Computed values

When the (10-14) surface of SrGaSn (P6_3/mmc, #194) is calculated with r2SCAN+rVV10, the surface formation energy is 0.70 J/m^2.

When Mn2CrSbO6 (P2_1/c, #14) is calculated with r2SCAN+U, the density is 5.92 g cm⁻³ and the energy relative to competing phases is 31 meV/atom.

When half-Heusler TiPdSn (F-43m) is calculated with HSE06, the net magnetic moment μ is 0.00 μB per atom.

We ran r2SCAN on Ca2Pd3Al (R-3m) and found that its formation enthalpy is -0.82 eV per atom.

We ran r2SCAN on ullmannite-type BiIrSe and found that its interband spacing to the next-higher band at the electron band edge is 0.04 eV, its smallest separation ΔE_min to the next band for near-edge hole states is 0.25 eV, its lowest hole effective mass in any crystal direction is 0.41 m_e, its hole effective mass in the heaviest direction is 0.41 m_e, its magnitude of the exchange splitting of the valence band edge is 0.00 eV and its VB1–VB2 splitting at the VBM is 0.55 eV.

We ran r2SCAN+rVV10 on SrLaCuGaO5 (Cc, #9) and found that its V/N is 13.5 A^3/atom.

When monoclinic Li2TiO3 is calculated with r2SCAN, the density is 3.46 g cm⁻³, the energy relative to competing phases is -56 meV/atom and the cohesive energy is 5.60 eV per atom. Experiment gives it a density of 3.42 g/cm³.

When Zr4CuO2 (Cmcm, #63) is calculated with r2SCAN, the ρ(300 K) is 54.7 micro-ohm cm.